DFT results

KLaI4 (P4/mmm) | DFT (PBEsol) (remark: without LO-TO splitting) | highest optical phonon frequency at Γ 127 cm^-1
Al5InN5Sb (Cm, no. 8) | MACE-MPA-0 (machine-learned potential) (remark: without LO-TO splitting) | highest optical phonon frequency at Γ 798 cm^-1
B2 PuSe | r2SCAN meta-GGA (remark: doubtful; without LO-TO splitting) | highest optical phonon frequency at Γ 113 cm^-1
Pt2ZrS3Se3 (P3m1, no. 156) | rVV10 (remark: without LO-TO splitting) | highest optical phonon frequency at Γ 307 cm^-1
CdAgY (C2/m, no. 12) | PET-OMAD-S (machine-learned potential) (remark: without LO-TO splitting) | highest optical phonon frequency at Γ 182 cm^-1
La2CoC2 (I4/mmm, no. 139) | MACE-MPA-0 (machine-learned potential) (remark: without LO-TO splitting) | highest optical phonon frequency at Γ 613 cm^-1
RhRb3H6 (Fm-3m, no. 225) | DFT (PBEsol) (remark: without LO-TO splitting) | highest optical phonon frequency at Γ 1940 cm^-1
InBr (Cmcm, no. 63) | DFT-LDA (remark: without LO-TO splitting) | highest optical phonon frequency at Γ 108 cm^-1
CuAg7 (C2/m, no. 12) | EAM (force field) (remark: without LO-TO splitting) | highest optical phonon frequency at Γ 181 cm^-1
AlScAgLiS4 (I-4, no. 82) | DFT (PBEsol) (remark: without LO-TO splitting) | highest optical phonon frequency at Γ 427 cm^-1
Pd3Ni3Ta2Mg4 (P4/mmm, no. 123) | DFT (PBEsol) (remark: without LO-TO splitting) | highest optical phonon frequency at Γ 356 cm^-1
Sn5Si3 (P-4m2, no. 115) | WC (remark: without LO-TO splitting) | highest optical phonon frequency at Γ 381 cm^-1